DFT results

isolated slab with 8 metal-atom layers built from bulk ferroelectric Pca21 ZrO₂ in the (011) orientation, polar axis c, with 1 × (O²⁻ added on the positive face and O²⁻ taken off on the negative face) per 38 Å² cell by HSE06 on r2SCAN+rVV10 geometries (remark: not checked against measurements; includes the effect of the field from its faces' net charge; it may have no barrier to the lower form; rough, as the bare film leaves this phase; only metastable) → energy change from the bare film (per pair of charges put on the faces, negative if favorable) 2.112 eV
an isolated pair of neutral Zr and Au atoms, lowest electronic state found, head-on collision, by centre-of-mass energy by scalar-relativistic LDA (remark: not checked against measurements) → distance of closest approach (at 1 eV) 1.871 Å, distance of closest approach (at 3 eV) 1.802 Å, distance of closest approach (at 10 eV) 1.649 Å, distance of closest approach (at 30 eV) 1.447 Å, distance of closest approach (at 100 eV) 1.193 Å, distance of closest approach (at 300 eV) 0.962 Å
the (32-52) twin boundary in WC-type WC by PBEsol (remark: not checked against measurements) → grain boundary energy 3.704 J/m²
a-Ir₆₅Al₃₅, quenched from the liquid, stationary atoms by LDA + Kubo-Greenwood on PBEsol geometries (remark: the same calculation in r2SCAN missed its lab check on glasses; a learned potential made the glass) → residual resistivity 166 μΩ cm